Computed values

We ran DFT-PBEsol on ordered Sn0.2Ge0.8Se (Cm) (-3% isotropic strain within the (001) plane) and found that its V/N is 22.3 Å³/atom.
We ran SevenNet-0+D3(BJ) (machine-learned potential) on YInAlN3 (I4mm) and found that its V/N is 12.1 Å³/atom.
When Ni3CuIn2 (P-6m2) is calculated with PET-OMat-S (machine-learned potential), the V/N is 14.3 Å³/atom.
We ran PET-MAD-S 1.6 (machine-learned potential) on WRuO4 (Cmmm) (-2.4% isotropic strain within the (001) plane) and found that its V/N is 10.8 Å³/atom.
We ran PET-OMat-S+D3(BJ) (machine-learned potential) on ordered CdSe0.2Te0.8 (I-4) and found that its V/N is 33.4 Å³/atom.
When HgZn2SeTe2 (P3m1) (at p = 6 GPa) is calculated with DFT-r2SCAN, the V/N is 26.1 Å³/atom.
When Ba2ZnTeO6 (Fm-3m) (+2% isotropic strain within the (001) plane) is calculated with PET-OMAD-S (machine-learned potential), the V/N is 14.0 Å³/atom.
We ran DFT-PBEsol on Pb3HfTi2O9 (Pmm2) and found that its V/N is 13.2 Å³/atom.
When ordered Hf0.8Ti0.2N (I4/mmm) (+0.5% isotropic strain within the (001) plane) is calculated with DFT-r2SCAN, the V/N is 11.3 Å³/atom.
When Si3GeN4SeO (P1) (ordered, space group P1, 54% unlike pairs) is calculated with DFT-PBEsol, the V/N is 13.4 Å³/atom.
We ran DFT-r2SCAN on GaAl5P3As3 (P3m1) and found that its V/N is 21.7 Å³/atom.
We ran PBE+D3(BJ) on MoReS3Se (Pm) (+2% isotropic strain within the (001) plane) and found that its V/N is 18.1 Å³/atom.